DFT-r2SCAN predicts that Ga3Au4CuSr2 [P-4m2] has a permittivity at 633 nm (ε1) of -12 and a permittivity at 633 nm (ε2) of 16.
DFT-r2SCAN predicts that Zr4NiAu [P4/mcc] has a permittivity at 633 nm (ε1) of -9.6 and a permittivity at 633 nm (ε2) of 20.
DFT-r2SCAN predicts that Zn3Ni2Sr2 [C2/m] has a permittivity at 633 nm (ε1) of -5.2 and a permittivity at 633 nm (ε2) of 13.
DFT-r2SCAN predicts that Be2Ta3 [P4/mbm] has a permittivity at 633 nm (ε1) of -3.2 and a permittivity at 633 nm (ε2) of 13.
DFT-r2SCAN predicts that V4CuGaC2 [P-6m2] has a permittivity at 633 nm (ε1) of 1.7 and a permittivity at 633 nm (ε2) of 18.
DFT-r2SCAN predicts that Ga3Rh2Zr2 [C2/m] has a permittivity at 633 nm (ε1) of -0.55 and a permittivity at 633 nm (ε2) of 18.
DFT-r2SCAN predicts that NiHo2As2 [P63/mmc] has a permittivity at 633 nm (ε1) of 7.9 and a permittivity at 633 nm (ε2) of 9.2.
DFT-r2SCAN predicts that AlNiCoHf [F-43m] has a permittivity at 633 nm (ε1) of 9.4 and a permittivity at 633 nm (ε2) of 30.
DFT-r2SCAN gives Mg2CuGe [P21/m] a permittivity at 633 nm (ε1) of 2.0 and a permittivity at 633 nm (ε2) of 20.
DFT-r2SCAN gives Sr2Ag3ZnIn4 [P-4m2] a permittivity at 633 nm (ε1) of -13 and a permittivity at 633 nm (ε2) of 14.
DFT-r2SCAN gives Zn2Pd5MgY2 [P4/mbm] a permittivity at 633 nm (ε1) of -9.3 and a permittivity at 633 nm (ε2) of 14.
DFT-r2SCAN predicts that La2C2O [C2/c] has a permittivity at 633 nm (ε1) of 1.6 and a permittivity at 633 nm (ε2) of 6.2.
DFT-r2SCAN gives Au2YLa [P4/mmm] a permittivity at 633 nm (ε1) of -3.3 and a permittivity at 633 nm (ε2) of 14.
DFT-r2SCAN gives Ga3RhYGe [I4mm] a permittivity at 633 nm (ε1) of 2.2 and a permittivity at 633 nm (ε2) of 22.
DFT-r2SCAN predicts that In3Mg5Ba2 [P-4m2] has a permittivity at 633 nm (ε1) of -4.0 and a permittivity at 633 nm (ε2) of 20.
DFT-r2SCAN predicts that Al4CuLa [Cmcm] has a permittivity at 633 nm (ε1) of -4.4 and a permittivity at 633 nm (ε2) of 32.